## Si(111), with one H on each top Si atom, after adsorbing 1.7 HCl per nm², 1.15 nm² cell
HSE06//r²SCAN+rVV10 results
remark: a rebuilt layer, which a real surface needn't reach; r2SCAN+rVV10 missed its lab check on level shifts
valence band maximum of the slab's upper half relative to vacuum: -5.49 eV
CBM of the slab's upper half vs. vacuum: -3.69 eV

## (0001) surface of AlN, three quarters of its topmost aluminum atoms capped by NH2 and the remainder by NH3, following adsorption of 6.0 HCl per square nanometer, 1.00 nm² cell
r²SCAN+rVV10 results
remark: the polar slab has an unscreened field
valence band maximum of the slab's upper half relative to vacuum: -6.01 eV